Task: estimate the r2SCAN with HSE06's shift result for a-Te-Si (31 at.% Si, balance Te) (remark: a learned potential made the glass; this method failed a lab check: Tauc gap, between like materials).
Answer: theoretical Tauc band gap 1.174 eV

Task: estimate the r2SCAN with HSE06's shift result for a-Ti-Nb-O (cation ratio Ti:Nb = 86:14) (remark: a learned potential made the glass).
Answer: theoretical Tauc band gap 3.988 eV and refractive index n at λ = 633 nm 2.424

Q: What does r2SCAN with HSE06's shift give for amorphous Hf60La22Sc18 oxide (remark: a learned potential made the glass)?
A: The theoretical Tauc band gap is 5.540 eV and the refractive index n at λ = 633 nm is 2.076.

Q: What does r2SCAN with HSE06's shift give for amorphous Al74Si19P7 oxide (remark: a learned potential made the glass)?
A: The theoretical Tauc band gap is 5.949 eV and the refractive index n at λ = 633 nm is 1.621.